First-principles data

formula; case; method; result
[MoCl(OH)₃(H₂O)₂] in water; distorted octahedral, triplet; ωB97M-V/SMD//B3LYP-D4 with no outer waters; "intrinsic atomic orbital charge on Mo 1.61 e; intrinsic atomic orbital charge on the Cl ligand -0.57 e; mean intrinsic atomic orbital charge per hydroxide ligand -0.45 e; mean intrinsic atomic orbital charge per water ligand 0.16 e; intrinsic atomic orbital charge on the most positive H 0.443 e; spin population on Mo 1.89"
aqueous [MoCl2(OH)3(H2O)]⁻; distorted octahedral, triplet; ωB97M-V/SMD//B3LYP-D4 with no outer waters; "intrinsic atomic orbital charge on Mo 1.52 e; mean intrinsic atomic orbital charge per Cl ligand -0.62 e; mean intrinsic atomic orbital charge per hydroxide ligand -0.47 e; intrinsic atomic orbital charge on the water ligand 0.13 e; intrinsic atomic orbital charge on the most positive H 0.428 e; spin population on Mo 1.88"